GGA-PBEsol gives Ru2IrNiAl4 in Pmm2, No. 25 an atomic volume of 12.9 A^3/atom.
HSE predicts that SrCaS2 in I41/amd, No. 141 has an atomic volume of 25.4 A^3/atom.